Calculated properties

O-vacancy defect near the interface of an amorphous SiO2 film on amorphous InGaZnO4 (model #2) (5.4 Å into the amorphous SiO2 from interface 1, total charge 0, reaction: Si-Si + NH3 → Si-NH2 + H-Si) was studied in DFT (r2SCAN) (remark: one path at one site in one model; only H's modes are counted; not checked against measurements), where its zero-point energy of the transition state minus that of the reactant state, with hydrogen equals -0.155 eV, its ZPE correction to the forward barrier (D) equals -0.110 eV, its ΔZPE of the reverse barrier with hydrogen equals -0.075 eV, its ZPE correction to the reverse activation energy (D) equals -0.053 eV, its ΔZPE of reaction for H equals -0.081 eV and its zero-point energy correction to the reaction energy, with deuterium equals -0.057 eV.
Within DFT (r2SCAN), a Si dangling-bond defect (nearest neighbors: two O, one Si) near the Si0.75Ge0.25(110)/SiO2 interface with the Si0.75Ge0.25 epitaxially strained to Si (1.4 Å into the amorphous SiO2 from interface 1, total charge 0, reaction: Si• + H2 → Si-H + H) (remark: one path at one site in one model; the released atom ends up bonded, not free; only H's modes are counted; the same calculation in HSE06 missed its lab check) is found to have a zero-point energy of the transition state minus that of the reactant state, with hydrogen of -0.109 eV, a ZPE correction to the forward barrier (D) of -0.077 eV, a ΔZPE of the reverse barrier with hydrogen of -0.131 eV, a ZPE correction to the reverse activation energy (D) of -0.093 eV, a ΔZPE of reaction for H of 0.022 eV and a zero-point energy correction to the reaction energy, with deuterium of 0.016 eV.
a regular Si-O bond near the interface of HfO2/SiO2 on Si0.75Ge0.25(001) strained to Si (0.5 Å into the amorphous SiO2 from interface 1, the upper (001) face of Si0.75Ge0.25 against SiO2, total charge 0, reaction: Si-O + NH3 → Si-NH2 + H-O) was studied in DFT (r2SCAN) (remark: one path at one site in one model; the products have a lower arrangement; only H's modes are counted; not checked against measurements), where its zero-point energy of the transition state minus that of the reactant state, with hydrogen equals -0.141 eV, its ZPE correction to the forward barrier (D) equals -0.100 eV, its ΔZPE of the reverse barrier with hydrogen equals -0.109 eV, its ZPE correction to the reverse activation energy (D) equals -0.077 eV, its ΔZPE of reaction for H equals -0.032 eV and its zero-point energy correction to the reaction energy, with deuterium equals -0.023 eV.
Within DFT (r2SCAN), a N3≡Ga• dangling bond near the SiO2/GaN polar-face interfaces (0.7 Å into the GaN from interface 1, the Ga face, (0001), of GaN against SiO2, total charge 0, reaction: among the atoms of Ga• + HF, a step that breaks N-Ga, Ga-F and O-H and forms Ga-H, Ga-F and Ga-O) (remark: one path at one site in one model; a more direct path may be much lower; more than one step, with one saddle converged; only H's modes are counted, with one too many at the saddle; not checked against measurements) is found to have a zero-point energy of the transition state minus that of the reactant state, with hydrogen of -0.212 eV, a ZPE correction to the forward barrier (D) of -0.150 eV, a ΔZPE of the reverse barrier with hydrogen of -0.108 eV, a ZPE correction to the reverse activation energy (D) of -0.076 eV, a ΔZPE of reaction for H of -0.104 eV and a zero-point energy correction to the reaction energy, with deuterium of -0.074 eV.
Within DFT (r2SCAN), a Ga dangling bond (backed by three N) near the interface of Si3N4 on the polar faces of GaN (0.6 Å into the GaN from interface 1, the Ga face, (0001), of GaN against Si3N4, total charge 0, reaction: among the atoms of Ga-H + HF, a step that breaks Ga-H, Ga-F, Si-F and N-H and forms Ga-F and H-H) (remark: one path at one site in one model; a more direct path may be much lower; only H's modes are counted; not checked against measurements) is found to have a zero-point energy of the transition state minus that of the reactant state, with hydrogen of -0.104 eV, a ZPE correction to the forward barrier (D) of -0.073 eV, a ΔZPE of the reverse barrier with hydrogen of -0.024 eV, a ZPE correction to the reverse activation energy (D) of -0.017 eV, a ΔZPE of reaction for H of -0.079 eV and a zero-point energy correction to the reaction energy, with deuterium of -0.056 eV.
Within DFT (r2SCAN), a Si dangling bond (backed by three Si, a model of the Pb1 centre) near the interface of SiO2 layer on Si(001) (model no. 3) (1.0 Å into the Si from interface 1, total charge 0, reaction: Si• + H2 → Si-H + H) (remark: one path at one site in one model; only H's modes are counted; the same calculation in HSE06 missed its lab check) is found to have a zero-point energy of the transition state minus that of the reactant state, with hydrogen of -0.127 eV, a ZPE correction to the forward barrier (D) of -0.090 eV, a ΔZPE of the reverse barrier with hydrogen of 0.008 eV, a ZPE correction to the reverse activation energy (D) of 0.006 eV, a ΔZPE of reaction for H of -0.134 eV and a zero-point energy correction to the reaction energy, with deuterium of -0.095 eV.
a vacant O site near the interface of the HfO2/SiO2 stack on the (001) face of Si (0.7 Å into the amorphous SiO2 from interface 1, the upper (001) face of Si against SiO2, total charge 0, reaction: Si-Si + HF → Si-F + H-Si) was studied in DFT (r2SCAN) (remark: one path at one site in one model; an end point may not be fully relaxed; the reactants have a lower arrangement; only H's modes are counted; not checked against measurements), where its zero-point energy of the transition state minus that of the reactant state, with hydrogen equals -0.159 eV, its ZPE correction to the forward barrier (D) equals -0.113 eV, its ΔZPE of the reverse barrier with hydrogen equals -0.114 eV, its ZPE correction to the reverse activation energy (D) equals -0.080 eV, its ΔZPE of reaction for H equals -0.046 eV and its zero-point energy correction to the reaction energy, with deuterium equals -0.032 eV.
Within DFT (r2SCAN), O vacancy near the amorphous HfO2/amorphous Al2O3 interface (5.0 Å into the amorphous Al2O3 from interface 1, total charge 0, reaction: the O vacancy + H2 → 2 H on its cations) (remark: one path at one site in one model; may include a change elsewhere in the stack; only H's modes are counted, with one too many at the saddle; not checked against measurements) is found to have a zero-point energy of the transition state minus that of the reactant state, with hydrogen of -0.077 eV, a ZPE correction to the forward barrier (D) of -0.054 eV, a ΔZPE of the reverse barrier with hydrogen of -0.167 eV, a ZPE correction to the reverse activation energy (D) of -0.118 eV, a ΔZPE of reaction for H of 0.091 eV and a zero-point energy correction to the reaction energy, with deuterium of 0.064 eV.
regular O atom near the a-HfO2/a-In2O3 interface (5.4 Å into the amorphous HfO2 from interface 1, total charge +1, reaction: O-H → H on another O, sought towards the channel's middle) was studied in DFT (r2SCAN) (remark: one path at one site in one model; only H's modes are counted; not checked against measurements), where its zero-point energy of the transition state minus that of the reactant state, with hydrogen equals -0.144 eV, its ZPE correction to the forward barrier (D) equals -0.102 eV, its ΔZPE of the reverse barrier with hydrogen equals -0.142 eV, its ZPE correction to the reverse activation energy (D) equals -0.101 eV, its ΔZPE of reaction for H equals -0.002 eV and its zero-point energy correction to the reaction energy, with deuterium equals -0.001 eV.